DFT results

DFT-PBEsol run on orthorhombic YRuCu (No. 74) (remark: without LO-TO splitting) finished: highest-frequency Γ mode without LO–TO splitting = 266 cm⁻¹
TM run on n = 3 Ruddlesden–Popper Sr4Ti3O10, -1% biaxial strain in the (001) plane finished: average volume per atom = 12.6 Å³/atom